{"compound": "trigonal Mg2CdZnS4", "space_group": "P3m1", "system": "-1.2% biaxial strain in the (0001) plane", "method": "DFT-PBEsol", "calculated band gap [eV]": 1.81}
{"compound": "orthorhombic C3S2 (tricarbon disulfide)", "space_group": "Cmce", "system": "+1.5% shear strain between [100] and [010]", "method": "HSE06+D3", "calculated band gap [eV]": 2.86}